First-principles data

Calculations on CaMgAgIn (F-43m) with r2SCAN meta-GGA yield an elastic stiffness C11 of 59.3 GPa, an elastic stiffness C12 of 42.1 GPa and an elastic stiffness C44 of 25.4 GPa.